the gas-phase dissociative ionization e⁻ + Fe(CO)(NO) → Fe(CO)⁺ + NO + 2 e⁻ was studied in r2SCAN-D4//ωB97X-D3(BJ) (remark: not checked against measurements), where its thermochemical threshold energy at 0 K equals 9.85 eV.
Within ωB97M-V//ωB97X-D3(BJ), the gas-phase dissociative ionization e⁻ + AsH2(NEtMe) → AsH(NEtMe) + H⁺ + 2 e⁻ (remark: not checked against measurements) is found to have a thermochemical threshold energy at 0 K of 16.27 eV.
the reaction WSF3(g) + e⁻ → WF3(g) + S⁻(g) was studied in PBE0-D3(BJ)//ωB97X-D3(BJ) (remark: not checked against measurements; a ground state's spin is unsure), where its thermochemical threshold energy at 0 K equals 2.84 eV.
Within ωB97M-V//ωB97X-D3(BJ), the gas-phase dissociative ionization e⁻ + MoO2ClBr → MoO2Cl⁺ + Br + 2 e⁻ (remark: not checked against measurements) is found to have a thermochemical threshold energy at 0 K of 12.83 eV.
Within r2SCAN-D4//ωB97X-D3(BJ), the gas-phase ionizing electron–CF3SO3H collision yielding H + CF3SO3⁺ + 2e with the ion in a rearranged structure (parent molecule: trifluoromethanesulfonic acid) (remark: not checked against measurements) is found to have a thermochemical threshold energy at 0 K of 12.95 eV.
the gas-phase dissociative ionization e⁻ + AlMe(OAc) → AlMe + OAc⁺ (rearranged) + 2 e⁻ was studied in B2GP-PLYP-D3(BJ)//ωB97X-D3(BJ) (remark: not checked against measurements), where its thermochemical threshold energy at 0 K equals 11.81 eV.
the reaction HfCl3I(g) + e⁻ → HfCl3(g) + I⁻(g) was studied in r2SCAN-D4//ωB97X-D3(BJ) (remark: not checked against measurements), where its thermochemical threshold energy at 0 K equals 0.70 eV.
Within r2SCAN-D4//ωB97X-D3(BJ), the gas-phase dissociative ionization e⁻ + SiH(NEt2)2 → Si(NEt2)2 + H⁺ + 2 e⁻ (remark: not checked against measurements) is found to have a thermochemical threshold energy at 0 K of 15.69 eV.